DFT results

Crystal & Space group & System & Theory & Remark & Result \\
\hline
SiC (silicon carbide) & P63mc, No. 186 & Si-site V at the Si-core 90° partial (Shockley type, basal plane), 4H polytype, Burgers vector 1/3⟨1-100⟩, line along ⟨11-20⟩, glide plane (0001), core structure: glide set, with the single-period reconstruction, one defect per 12.3 Å of line & HSE06 on r2SCAN geometries & not checked against measurements & stable q (core site, EF − EV = Eg/2) 0.00 e; equilibrium charge state q in the bulk for EF = E_VBM + Eg/2 0.00 e; charge transition level ε(+2/0) at the dislocation core, relative to the bulk VBM 0.99 eV; charge transition level ε(0/-1) at the dislocation core, relative to the bulk VBM 1.97 eV; (+1/0) transition level above the bulk valence band maximum for the defect in bulk material 1.05 eV; (0/-1) transition level above the bulk valence band maximum for the defect in bulk material 1.96 eV \\
an extra Mg atom in amorphous ZrO2 & - & Fermi level at mid-gap & PBEsol on r2SCAN geometries & not checked against measurements; a learned potential made the glass & stable charge state q 2 e \\
interstitial Ge in amorphous Si4O5N2 & - & Fermi level at mid-gap & r2SCAN+rVV10 on r2SCAN geometries & not checked against measurements; a learned potential made the glass; no lower charge was tried & stable charge state q 0.00 e \\
extra W atom in FSG dielectric (SiOF) (7% F) & - & Fermi level at mid-gap & r2SCAN+rVV10 on r2SCAN geometries & not checked against measurements; the glass is a bond-switching model; no lower charge was tried & stable charge state q 0.00 e \\
InP (indium(III) phosphide) & F-43m, No. 216 & In_P at the In core of the 90° Shockley partial dislocation, Burgers vector 1/6⟨112⟩, line along ⟨110⟩, glide plane (111), core structure: glide set, with the double-period reconstruction, one defect per 16.7 Å of line & HSE06 on r2SCAN geometries & not checked against measurements & thermodynamically stable defect charge state at the core, EF at 64% of the band gap above the VBM 0.00 e; most stable charge state in the bulk with the Fermi level 64% of the way up the gap 0.00 e; (+2/+1) transition level above the bulk valence band maximum for the defect in bulk material 0.18 eV; (+1/0) transition level above the bulk valence band maximum for the defect in bulk material 0.73 eV; (0/-1) transition level above the bulk valence band maximum for the defect in bulk material 0.97 eV; (-1/-2) transition level above the bulk valence band maximum for the defect in bulk material 1.29 eV \\
Si (silicon) & Fd-3m, No. 227 & positive (interstitial-type) Frank partial with an Ag interstitial, Burgers vector 1/3⟨111⟩, line along ⟨110⟩, fault plane (111), core structure: 5/7 ring, with every atom fourfold, one defect per 15.4 Å of line & HSE06 on r2SCAN geometries & not checked against measurements & stable q (core site, EF − EV = Eg/2) 1 e; equilibrium charge state q in the bulk for EF = E_VBM + Eg/2 1 e; charge transition level ε(+1/0) at the dislocation core, relative to the bulk VBM 0.59 eV \\
Ti interstitial in carbon-doped oxide (SiCOH) with CH3:Si = 2:3 & - & Fermi level at mid-gap & r2SCAN meta-GGA & not checked against measurements; the glass is a bond-switching model; a higher charge may be more stable & stable charge state q 1 e \\
extra Mn atom in organosilicate low-k glass (SiCOH) with one methyl group bonded to each Si & - & Fermi level at mid-gap & HSE06 on r2SCAN geometries & not checked against measurements; the glass is a bond-switching model; a higher charge may be more stable; no lower charge was tried & stable charge state q 1 e \\